Calculated properties

With PBEsol + non-self-consistent spin-orbit coupling on rescaled r2SCAN geometries, we obtain for a suspended (100)-oriented film, 0.66 nm in thickness, of cubic TaN (tantalum nitride) [Fm-3m, No. 225] (3 atomic layers) a Fermi-level DOS per atom of 0.760 states/(eV atom).
Calculations on randomly distributed substitutional Ge on Rh sites in cubic Rh (rhodium) [Fm-3m, No. 225] (5.8 per 100 lattice sites) with PBEsol yield a Fermi-level DOS per atom of 1.2 states/(eV atom).
With r2SCAN, we obtain for a suspended 1.17 nm diameter [100]-oriented nanowire of orthorhombic PtSi (platinum silicide) [Pnma, No. 62] (40 atoms per repeat, as Pt20Si20) (remark: partly reconstructed from the ideal cut) a Fermi-level DOS per atom of 0.356 states/(eV atom).
Calculations on a suspended (101)-oriented film, 1.12 nm in thickness, of tetragonal CuAl2 (copper dialuminide) [I4/mcm, No. 140] (18 atomic layers, both faces Al-terminated and cut 0.34 Å above the next Cu layer, with 4.3 O atoms/nm² adsorbed in an ordered layer on the top face) with PBEsol on rescaled r2SCAN geometries yield a density of states at the Fermi energy per conductor atom of 0.354 states/(eV atom).
Calculations on Ru45Si30O25 as a non-crystalline solid (melt-quenched) with r2SCAN on PBEsol geometries (remark: its elements have begun to separate, so it may depend on the cell's size; a learned potential made the glass) yield a g(EF) of 0.51 states/(eV atom).
With PBEsol on rescaled r2SCAN geometries, we obtain for a suspended 0.45 nm diameter [100]-oriented nanowire of orthorhombic TiSi2 (titanium disilicide) [Cmcm, No. 63] (4 atoms per repeat, as TiSi3) (remark: partly reconstructed from the ideal cut) a Fermi-level DOS per atom of 0.716 states/(eV atom).
Calculations on a free-standing 0.62 nm diameter [110] nanowire of Al2Sc [Fd-3m] (9 atoms per repeat, as Al6Sc3) with PBEsol on rescaled r2SCAN geometries (remark: functionals differ widely on its moments) yield a Fermi-level DOS per atom of 0.771 states/(eV atom).
Calculations on a suspended (111)-oriented film, 3.04 nm in thickness, of cubic ZrN (zirconium nitride) [Fm-3m, No. 225] (23 atomic layers, both faces Zr-terminated) with RPBE on rescaled r2SCAN geometries (remark: functionals differ widely on its moments; another spin state competes) yield a Fermi-level DOS per atom of 0.405 states/(eV atom).
Calculations on randomly placed C atoms on Mo sites in Mo3Si [Pm-3n] (6.2 per 100 lattice sites, or 8% of the Mo sites) with PBEsol (remark: many defects may have changed form on relaxing) yield a Fermi-level DOS per atom of 0.52 states/(eV atom).
Calculations on randomly placed Ga atoms on Al sites in Al [Fm-3m] (25.0 per 100 lattice sites) with PBEsol (remark: a cell changed shape, which a film might not allow) yield a Fermi-level DOS per atom of 0.41 states/(eV atom).
With r2SCAN on PBEsol geometries, we obtain for randomly placed Ir atoms on Al sites in Al3Sc [Pm-3m] (2.9 per 100 lattice sites, or 4% of the Al sites) a Fermi-level DOS per atom of 0.33 states/(eV atom).
With r2SCAN on PBEsol geometries, we obtain for randomly distributed substitutional F on Mo sites in cubic Mo (molybdenum) [Im-3m, No. 229] (12.0 per 100 lattice sites) (remark: the lattice partly rebuilt itself on relaxing) a Fermi-level DOS per atom of 0.60 states/(eV atom).
With RPBE on rescaled r2SCAN geometries, we obtain for a suspended (001)-oriented film, 1.17 nm in thickness, of tetragonal TaAs (tantalum arsenide) [I41md, No. 109] (8 atomic layers, unlike faces with the top one Ta-terminated, with 8.4 F atoms/nm² adsorbed in an ordered layer on the top face) a density of states at the Fermi energy per conductor atom of 0.410 states/(eV atom).
Calculations on a suspended (111)-oriented film, 1.19 nm in thickness, of cubic Au (gold) [Fm-3m, No. 225] (5 atomic layers, with 6.8 F atoms/nm² adsorbed in an ordered layer on the top face) with r2SCAN yield a density of states at the Fermi energy per conductor atom of 0.289 states/(eV atom).
With PBEsol on rescaled r2SCAN geometries, we obtain for a suspended 0.8 nm diameter [110]-oriented nanowire of cubic HfN (hafnium nitride) [Fm-3m, No. 225] (14 atoms per repeat, as Hf7N7) a Fermi-level DOS per atom of 0.491 states/(eV atom).
Calculations on a suspended 0.92 nm diameter [10-10]-oriented nanowire of hexagonal IrAl3 [P63/mmc, No. 194] (32 atoms per repeat, as Al24Ir8) with RPBE on rescaled r2SCAN geometries (remark: partly reconstructed from the ideal cut) yield a Fermi-level DOS per atom of 0.427 states/(eV atom).
With PBEsol, we obtain for randomly placed P atoms on Al sites in NiAl [Pm-3m] (11.8 per 100 lattice sites, or 24% of the Al sites) (remark: many defects may have changed form on relaxing; not fully relaxed) a Fermi-level DOS per atom of 0.33 states/(eV atom).
Calculations on a suspended (110)-oriented film, 0.64 nm in thickness, of cubic AuAl2 (purple plague) [Fm-3m, No. 225] (3 atomic layers) with RPBE on rescaled r2SCAN geometries yield a Fermi-level DOS per atom of 0.438 states/(eV atom).
Calculations on amorphous Ru54Al36N10 (melt-quenched) with LDA on PBEsol geometries (remark: a learned potential made the glass) yield a g(EF) of 0.70 states/(eV atom).
With RPBE on rescaled r2SCAN geometries, we obtain for a free-standing 0.64 nm thick (110) film of OsAl [Pm-3m] (3 atomic layers) a Fermi-level DOS per atom of 1.13 states/(eV atom).
With LDA on PBEsol geometries, we obtain for randomly placed interstitial O atoms in CoSi [P213] (12.0 per 100 lattice sites, begun with parallel moments) (remark: a cell changed shape, which a film might not allow; not fully relaxed) a Fermi-level DOS per atom of 0.47 states/(eV atom).
Calculations on randomly distributed substitutional Ru on Ir sites in cubic Ir (iridium) [Fm-3m, No. 225] (25.0 per 100 lattice sites) with LDA on PBEsol geometries yield a Fermi-level DOS per atom of 0.90 states/(eV atom).
With PBEsol + non-self-consistent spin-orbit coupling on rescaled r2SCAN geometries, we obtain for a free-standing 2.06 nm thick (0001) film of Pd2Al3 [P-3m1] (20 atomic layers, both faces Al-terminated and cut 1.02 Å above the next Pd layer) a Fermi-level DOS per atom of 0.203 states/(eV atom).
Calculations on a suspended (101)-oriented film, 0.36 nm in thickness, of tetragonal Al3Os2 [I4/mmm, No. 139] (6 atomic layers, both faces Al-terminated and cut 0.59 Å above the next Al layer) with PBEsol + non-self-consistent spin-orbit coupling on rescaled r2SCAN geometries yield a Fermi-level DOS per atom of 0.531 states/(eV atom).
With RPBE on rescaled PBEsol geometries, we obtain for a free-standing 1 nm thick (111) film of Ni [Fm-3m] (5 atomic layers) a Fermi-level DOS per atom of 1.80 states/(eV atom).
Calculations on a suspended (110)-oriented film, 0.22 nm in thickness, of tetragonal Al3Ru2 [I4/mmm, No. 139] (1 atomic layer) with RPBE on rescaled r2SCAN geometries yield a Fermi-level DOS per atom of 0.653 states/(eV atom).